crystal, system, theory, remark, vacuum level difference between the polar faces (positive minus negative) [eV]
unsupported (101) nanosheet comprising 6 cationic layers of orthorhombic Pca21-Hf₀.₅Zr₀.₅O₂, "polar c axis, layer-by-layer Hf/Zr ordering, OH⁻ and H⁺ adsorbed on the positive and negative faces respectively, each at 1 per 37 Å²", PBEsol on r2SCAN+rVV10 geometries, not checked against measurements; sensitive to the arrangement of H, 0.01
unsupported (001) nanosheet comprising 6 cationic layers of orthorhombic Pca21-HfO₂, "polar axis: c, cell area: 26 Å², H₂O uptake: 3 per face per cell, face labels: as-cut polarization", PBEsol on r2SCAN+rVV10 geometries, "not checked against measurements; the film left that phase as it relaxed, and what it became depends on the search; some molecules are loosely bound and turn easily; sensitive to the arrangement of H", -1.27
unsupported (111) nanosheet comprising 5 cationic layers of orthorhombic Pca21-ZrO₂, "polar c direction, ε_∥ = +3% (biaxial), each 49 Å² cell carrying 1 extra OH⁻ on its positive surface and 1 extra H⁺ on its negative surface", r2SCAN on r2SCAN+rVV10 geometries, not checked against measurements; sensitive to the arrangement of H, 0.80